Calculated properties

1. hexagonal AlCo3Ge2 in P6/mmm, using the SnCo3Ge2 cell parameters: HSE06 density of states within about 0.2 eV of the Fermi level 0.236 states/eV per atom, spin polarisation near the Fermi level -15.32 %, largest spin moment on one atom 0.635 μB
2. tetragonal ordered CuS0.5Te0.5 in P-4m2, (100) biaxial strain, ε_∥ = +2.4%, ε_⊥ = 0: r²SCAN density of states within about 0.2 eV of the Fermi level 0.658 states/eV per atom, mean Fermi velocity 4.473 10⁵ m/s, Drude plasma energy (mean over directions) 4.498 eV, resistivity times mean free path, ρλ (mean over directions) 13.67 10⁻¹⁶ Ω m², energy relative to the unstrained cell 12.19 meV/atom, mean in-plane stress, positive in tension 3.652 GPa
3. Ir2CuPt in Fm-3m: MS0 density of states within about 0.2 eV of the Fermi level 1.119 states/eV per atom, mean Fermi velocity 2.546 10⁵ m/s
4. tetragonal LaPdInGa2 in I-4m2, using the LaPdHgGa2 cell parameters: r2SCAN+SOC density of states within about 0.2 eV of the Fermi level 0.384 states/eV per atom
5. tetragonal SrHfNiAs2 in I-4m2, using the SrTiNiAs2 cell parameters: LDA density of states within about 0.2 eV of the Fermi level 0.123 states/eV per atom
6. trigonal Ni2AgCuIn2 in P3m1, -3% equibiaxial strain in (11-20): PBEsol density of states within about 0.2 eV of the Fermi level 0.465 states/eV per atom, mean in-plane stress, positive in tension -7.218 GPa
7. hexagonal Ti3ZnAl3Si2 in P-62m: PBEsol density of states within about 0.2 eV of the Fermi level 0.629 states/eV per atom, shear modulus (Hill average) 67.14 GPa, Young's modulus (Hill average) 171.7 GPa, elastic constant C11 217.4 GPa, elastic constant C12 92.36 GPa, elastic constant C13 97.86 GPa
8. rhombohedral HgGa4Bi4Te in R3m, using the HgGa4Sb4Te cell parameters: PBEsol density of states within about 0.2 eV of the Fermi level 0.063 states/eV per atom
9. Ga2S2Te in R3m: MGGAC density of states within about 0.2 eV of the Fermi level 0.224 states/eV per atom
10. trigonal ordered Sn0.5Ge0.5 in P-3m1, -0.8% equibiaxial strain in (0001): BEEF-vdW density of states within about 0.2 eV of the Fermi level 0.249 states/eV per atom, mean Fermi velocity 4.077 10⁵ m/s, energy relative to the unstrained cell 1.066 meV/atom, mean in-plane stress, positive in tension -0.645 GPa
11. rhombohedral Ca2Pd3Ge in R-3m: PBEsol density of states within about 0.2 eV of the Fermi level 0.342 states/eV per atom, Drude plasma energy (mean over directions) 4.227 eV, Drude plasma energy (in the basal plane) 3.442 eV, Drude plasma energy (along c) 5.469 eV, resistivity times mean free path, ρλ (mean over directions) 19.20 10⁻¹⁶ Ω m², resistivity times mean free path, ρλ (in the basal plane) 26.50 10⁻¹⁶ Ω m²
12. tetragonal Sc4Zr2In2ON in I4/mmm: optB86b-vdW density of states within about 0.2 eV of the Fermi level 0.688 states/eV per atom